gas-phase ligand exchange via proton transfer TaI5 + (CH3)2NNH2 → Ta(CH3N(CH3)NH)I4 + HI
functional: ωB97X-D3(BJ)
Ta-N distance (new bond in the first product): 1.92 Å
Ta-N Mayer bond order (new bond in the first product): 1.73
Hirshfeld charge on the Ta in the first product: 0.44 e
H-I distance (new bond in the second product): 1.61 Å
H-I Mayer bond order (new bond in the second product): 0.99

reactant complex of the gas-phase protolysis Ta((CH3)3CN)(N(CH3)2)3 + N2H4 → Ta((CH3)3CN)(N(CH3)2)2(NH2NH) + HN(CH3)2, multiplicity = 1
functional: ωB97X-D3(BJ)
Ta-N distance (bond that the reaction breaks): 2.04 Å
Ta-N Mayer bond order (bond that the reaction breaks): 0.95
H-N distance (bond that the reaction breaks): 1.02 Å
H-N Mayer bond order (bond that the reaction breaks): 0.98
Ta-N distance (bond that the reaction forms): 2.45 Å
Ta-N Mayer bond order (bond that the reaction forms): 0.34